When Br in place of one Si atom 0.4 Å below the Si-terminated TaSi2(10-12) surface (Br relaxes off the site) is calculated with RPBE on rescaled rev-vdW-DF2 geometries (remark: the same calculation in rev-vdW-DF2 missed its lab check on pure metals), the reaction energy for substituting Br for Si, consuming HBr(g) and yielding ½ H<sub>2</sub>(g) and Si(s) is -0.72 eV and the solute segregation energy (zero at the corresponding site 4.2 Å deep, negative where this site is more stable) is -4.76 eV.

When aqueous [Zn(C2HO4)(H2O)4]⁺ (octahedral, singlet, ligand bound by 2 carboxyl O, protonated at carboxyl O; ligand, in any protonation state: oxalate) is calculated with B3LYP-D4/C-PCM with 12 explicit outer waters, the mean length of the Zn–O bonds to the ligand's carboxyl donors is 2.169 Å, the mean Zn–O(H2O) bond length is 2.117 Å, the number of hydrogen bonds accepted from the solute by outer-shell water molecules is 8 and the hydrogen-bond number N<sub>HB</sub> (donor: outer waters, acceptor: solute) is 4.

We ran r2SCAN+rVV10 on Rh adatom on free-standing single-layer hexagonal BN with a four-atom vacancy (one N plus its three nearest neighbours) and 6 O-substituted rim atoms (remark: not checked against measurements) and found that its through-sheet diffusion barrier from where the atom lands is 0.29 eV.

When the gas-phase reaction [Cu(OH)]2 → 2 Cu(OH) is calculated with a collision-limit estimate on ωB97M-V//PBE0-D3(BJ) (remark: not checked against measurements; unsure, as CCSD(T) disagrees), the log10 of the upper limit to the high-pressure-limit rate constant (s⁻¹) at 200 °C is -3.9, the log10 of the upper limit to the high-pressure-limit rate constant (s⁻¹) at 300 °C is -0.3 and the log10 of the upper limit to the high-pressure-limit rate constant (s⁻¹) at 400 °C is 2.2.

We ran DFT (r2SCAN) on an In atom (neighbours O at 2.04, 2.11, 2.16 and 2.51 Å; nearest metal Zn at 3.05 Å; 1.94 Å from the defect) with the most spin in its sphere at an O vacancy holding one H (charge 0; as H on metal; the missing O was bonded to 2 In and 1 Zn; nearest metals In at 1.8 Å, In at 1.9 Å, Zn at 2.2 Å, Zn at 2.5 Å and In at 3.5 Å) in low-density a-InGaZnO<sub>4</sub> (ρ = 5.24 g/cm³) (remark: a learned potential made the glass; this form is never the stable one in HSE06) and found that its s-orbital spin population in the atom's PAW sphere is 0.086 electrons, its p-electron spin moment of the atom within its PAW sphere is 0.063 electrons and its d component of the site-projected spin magnetisation (PAW sphere) is 0.010 electrons.

We ran r2SCAN with semicore states on an O atom (bonded to 1 In, 1 Ga and 2 Zn at 1.83 to 2.42 Å) in amorphous indium gallium zinc oxide with an atomic ratio of In:Ga:Zn = 3:1:2 (melt-quench model no. 6, without defects) (remark: such values missed their lab check; a learned potential made the glass; the sign means little, as η is near 1) and found that its NQCC C_Q for ¹⁷O is 3.57 MHz.

We ran RPBE//r2SCAN+rVV10 on the etch step (*O)3Si(CH3) + HF(g) + NH3(g) → (*O)2SiF(CH3) + *OH + NH3(g) (HF breaking the Si-O back bond, with NH3 as the proton's relay) on a-SiO<sub>2</sub> surface at a coverage of 4.1 Si-CH<sub>3</sub> nm⁻² (Si center with bond distances of 1.61, 1.64 and 1.66 Å to O and 1.84 Å to C before reaction, 1.66 Å bond cleaved, 1.45 nm² simulation cell) (remark: r2SCAN+rVV10 missed its lab check on barriers; may include the release of crowding strain; one patch of a glass that a learned potential made; one site of one small amorphous model) and found that its barrier height ΔE‡ above the adsorbed pre-reaction complex is 0.58 eV, its transition state energy E<sub>TS</sub> referenced to the free reactants is 0.07 eV and its reverse barrier height measured from the adsorbed product state is 1.98 eV.

We ran DFT (r2SCAN) on a Ga atom (bonded to 4 O at 1.85 to 1.96 Å) in amorphous In-Ga-O with In:Ga = 1:5 (melt-quench model no. 2, without defects) (remark: such values missed their lab check; a learned potential made the glass) and found that its nuclear quadrupole coupling constant C_Q of ⁷¹Ga is 27.8 MHz and its quadrupolar asymmetry is 0.26.

We ran r2SCAN-D4/SMD//B3LYP-D4 with 12 explicit outer waters on H⁺ dissociation from aqueous [B(HO<sub>2</sub>)(OH)<sub>3</sub>]⁻ to form [B(O<sub>2</sub>)(OH)<sub>3</sub>]²⁻ (ligand, in any protonation state: peroxide) (remark: the same calculation in ωB97M-V/SMD missed its lab check; the method's mean absolute error on like measurements is 2.6 log units) and found that its acid ionization constant (pK_a) at 25 °C is 7.4.

When the etch step (*Si)3SiH + HBr(g) → (*Si)3SiBr + H2(g) (HBr replacing H) on H-terminated Si(111) with one H per top-layer Si atom (A = 1.15 nm² per surface cell) is calculated with r2SCAN+rVV10, the d(Si–Br) of the new bond in the product is 2.26 Å.

When a surface Mo atom (bonded to 10 Mo, and to C and S of the adsorbate; 0.1 Å above the adsorbate-free surface's top heavy atom) beside reacted COS (split into CO (on Mo) and S (on Mo)) on clean Mo(110) surface (surface coverage 0.89 nm⁻²) is calculated with r2SCAN+rVV10 (remark: other products may be lower), the shortest Mo-Mo bond distance is 2.69 Å, the longest Mo-Mo bond distance is 3.18 Å, the d(Mo–C_ads) is 2.70 Å and the d(Mo–S_ads) is 2.72 Å.

We ran PBE0-D3(BJ) on gaseous TiPhCl3 and found that its Ti-C bond distance, center to ligand is 2.015 Å, its Ti-Cl bond distance, center to ligand is 2.179 Å, its q(Ti) of the central atom, IAO is 1.23 e and its net atomic charge of the central titanium atom by Bader partitioning is 2.02 e.